[r2SCAN meta-GGA] trigonal Co2Al2Si (P-3m1): unscreened Drude plasma frequency ħω_p = 5.01 eV, lowest bare plasma energy over all polarisations = 4.13 eV, ħω of the lowest plasmon = 19.56 eV, total solar absorptance of an opaque surface = 50 %, visible light transmittance of a 10 nm film = 38 %, width of the hyperbolic region = 0.00 eV
[r2SCAN meta-GGA] orthorhombic Pd8Zn2Si (Immm): unscreened Drude plasma frequency ħω_p = 4.56 eV, lowest bare plasma energy over all polarisations = 4.15 eV, plasmonic quality factor −ε1/ε2 at 633 nm = 0.46, total solar absorptance of an opaque surface = 36 %, visible light transmittance of a 10 nm film = 24 %, width of the hyperbolic region = 0.00 eV
[r2SCAN meta-GGA] tetragonal YAu4Al3 (P4/mmm): unscreened Drude plasma frequency ħω_p = 6.08 eV, lowest bare plasma energy over all polarisations = 5.09 eV, ħω of the lowest plasmon = 10.80 eV, plasmonic quality factor −ε1/ε2 at 633 nm = 0.77, total solar absorptance of an opaque surface = 27 %, visible light transmittance of a 10 nm film = 28 %
[r2SCAN+rVV10] hexagonal Sc2BiSb (P63/mmc): unscreened Drude plasma frequency ħω_p = 2.39 eV, lowest bare plasma energy over all polarisations = 2.13 eV, ħω of the lowest plasmon = 15.55 eV, total solar absorptance of an opaque surface = 55 %, visible light transmittance of a 10 nm film = 24 %, width of the hyperbolic region = 0.00 eV